amorphous gallium zinc oxide with an atomic Ga:Zn ratio of 1:2, Zn atom (bonded to 4 O; 2.73 Å from the defect) at an O vacancy (charge +2; the missing O was bonded to 3 Zn; nearest metals Zn at 2.1 Å, Zn at 2.7 Å, Zn at 2.7 Å, Ga at 3.2 Å and Zn at 3.3 Å) / DFT (r2SCAN) (remark: not checked against measurements; a learned potential made the glass; includes a lasting rearrangement of the glass; without the cell's charged background, about 0.2 eV higher per unit of positive charge; with the core hole its sign may differ) / initial-state Zn 1s core-level shift (CLS) from the mean Zn binding energy in the defect-free film: 0.35 eV / defect-induced initial-state shift in the Zn 1s binding energy of the same atom: 0.10 eV